{"formula": "Al2Zn3PdMg3", "sg": "P-62m, hexagonal", "xc": "DFT (r2SCAN)", "theoretical density [g/cm³]": 4.73, "energy relative to the most stable decomposition products [meV per atom]": 158, "cohesive energy per atom [eV atom⁻¹]": 2.49, "DOS at the Fermi level [per eV per atom]": 0.32}
{"formula": "TlAg5CdSe4", "sg": "Cm", "xc": "r2SCAN+rVV10", "lowest optical phonon frequency [1/cm]": 31, "highest phonon frequency at Γ with the non-analytical term correction [1/cm]": 213, "vibrational frequency of thallium moving in phase with its own copies [1/cm]": 40}
{"formula": "Cs2TeI2Cl4", "sg": "C2/m", "xc": "r2SCAN+rVV10", "theoretical density [g/cm³]": 4.07, "energy relative to the most stable decomposition products [meV per atom]": 47, "cohesive energy per atom [eV atom⁻¹]": 2.70}
{"formula": "Na3Sn", "sg": "Pmm2", "xc": "a learned potential, which relaxed it where DFT didn't", "volume after relaxation with a machine-learning potential only [Å^3/atom]": 27.95, "formation energy (MLIP relaxation, no DFT) [eV atom⁻¹]": -0.095, "distance to the convex hull for the structure optimised solely with a machine-learnt potential [meV per atom]": 104}